We ran PET-OMat-S (machine-learned potential) on FePdSe4 (P-1) and found that its formation enthalpy is -0.28 eV per atom.